cubic perovskite BaNbO3 (space group Pm-3m) | r²SCAN | net transport spin polarization along the majority-spin direction 0.00 % | lowest plasma frequency ωp along any direction 4.69 eV | maximum plasma frequency over all directions 4.69 eV | ρλ product 15.2 10⁻¹⁶ Ω m² | resistivity × electron MFP, best axis 15.2 10⁻¹⁶ Ω m² | resistivity scaling figure of merit ρ0 × λ (worst axis) 15.2 10⁻¹⁶ Ω m²